compound  space group  case  theory  remark  result
B19 AuTi  -  (001)-plane biaxial strain: +0.5%  HSE06 hybrid DFT  -  lowest zone-center optical phonon frequency (negative if imaginary) 74.37 cm^-1
MnPb2O3  Immm  -  rMS-RPBEl  not the ground state; doubtful: it includes the strain energy of another functional's geometry  formation energy from the elements -0.97 eV atom⁻¹
Cd2Li2Rb2Se3S  C2  -  r2SCAN meta-GGA  -  formation energy from the elements -1.23 eV atom⁻¹
Zn2LaMg2  I4/mmm  (110)-plane biaxial strain: -3%  DFT (PBEsol)  -  lowest zone-center optical phonon frequency (negative if imaginary) 92.36 cm^-1
Ge2AlTaO6  R-3m  -  HSE06 hybrid DFT  without LO-TO splitting  ω_max(Γ) 862 cm^-1
Co3ScLu2C6  C2  -  r²SCAN+rVV10  -  mean atomic volume 10.9 Å³ per atom
TiHf2C2  R-3m  -  HSE06 hybrid DFT  without LO-TO splitting  ω_max(Γ) 635 cm^-1
AlZn2Sc  P4/mmm  -  OFR2  -  D(E) averaged from about 0.2 eV below to about 0.2 eV above EF 0.582 states/eV per atom; ⟨vF⟩ 5.693 10⁵ m/s
Cu3W4  P6/mmm  keeping the Nb4Cu3 lattice  TASK  -  D(E) averaged from about 0.2 eV below to about 0.2 eV above EF 0.794 states/eV per atom
L12-ordered Pt3Co  -  +3% biaxial strain in (001), no Poisson relaxation  PET-OMat-S (machine-learned potential)  -  strain energy per atom 35.98 meV/atom; average of the two in-plane principal stresses (tension taken as positive) 12.32 GPa
GaAlIn2Se4  C2  -  DFT (PBEsol)  doubtful: the gap is so narrow that the bands may be inverted  electron effective mass m* 0.31 mₑ
Rh4TiScGe4  Cmmm  -  TM  doubtful: it includes the strain energy of another functional's geometry  formation energy from the elements -0.65 eV atom⁻¹
CuAgHgSiSeTe3  P1  -  DFT (PBEsol)  -  Hill shear modulus 18.26 GPa; modulus of elasticity (Hill average) 49.09 GPa; νH 0.344; longitudinal sound velocity vl (polycrystalline) 3.432 km s⁻¹; transverse wave speed cT in a polycrystalline solid 1.674 km s⁻¹; Debye temperature from elastic constants 185.6 K
PtCuW2  P4/mmm  -  MS2  -  theoretical Eg 0.00 eV
BaYB2O6  R-3  on the lattice of BaScB2O6  SevenNet-0 (machine-learned potential)  without LO-TO splitting  ω_max(Γ) 1126 cm^-1
TaLi3O4  C2/m  -  BLYP  -  formation energy from the elements -2.65 eV atom⁻¹
Al6TaW  C2/m  -  HSE06 hybrid DFT  -  D(E) averaged from about 0.2 eV below to about 0.2 eV above EF 0.322 states/eV per atom
Sr2Li3NaO4  Cm  -  r2SCAN meta-GGA  doubtful  hole eff. mass (directional harmonic avg.) 1.748 mₑ
SrPdCuGe2  I-4m2  at 12 GPa  HSE06 hybrid DFT  -  theoretical Eg 0.00 eV
ZrVCu2Ge4  P4mm  -  DFT-LDA  doubtful: it includes the strain energy of another functional's geometry  formation energy from the elements -0.36 eV atom⁻¹
SnCd2Cs2Te4  C2/m  uniaxial [100] strain of -3%, laterally clamped  DFT (PBEsol)  -  lowest zone-center optical phonon frequency (negative if imaginary) 36.40 cm^-1; mean electronic dielectric constant ε∞ 8.473; long-wavelength refractive index n∞ averaged over polarisation directions 2.911
AlBAs2  R3m  5 GPa  r²SCAN+D3(BJ)  -  theoretical Eg^dir 0.992 eV
Be4ZnS2Se3  Imm2  -  rVV10  -  formation energy from the elements -0.88 eV atom⁻¹
Ni4Fe  Immm  -  EAM (force field)  without LO-TO splitting  ω_max(Γ) 416 cm^-1
BaCaBiTaO6  R3  -  SOGGA11-X  -  mean atomic volume 15.3 Å³ per atom
Sn4Au4La2SrBa  C2/m  -  BEEF-vdW  -  D(E) averaged from about 0.4 eV below to about 0.4 eV above EF 0.527 states/eV per atom
FeLiO6Cl  P312  -  HSE06 hybrid DFT  -  formation energy from the elements -0.31 eV atom⁻¹
TiWTaC3  R3  -  HSE06 hybrid DFT  -  formation energy from the elements -0.15 eV atom⁻¹
In2Sc4CN  P-3m1  -  PET-MAD-S 1.6 (machine-learned potential)  -  mean atomic volume 17.7 Å³ per atom
BiCd3I3  Pm  -  r2SCAN meta-GGA  -  transverse wave speed cT in a polycrystalline solid 0.955 km s⁻¹; Debye temperature from elastic constants 90.90 K
AuKCsP  P21/m  4 GPa  r2SCAN meta-GGA  doubtful  static dielectric constant ε0 10.6
Ag3Pt  P63/mmc  -  LAK  -  D(E) averaged from about 0.2 eV below to about 0.2 eV above EF 0.258 states/eV per atom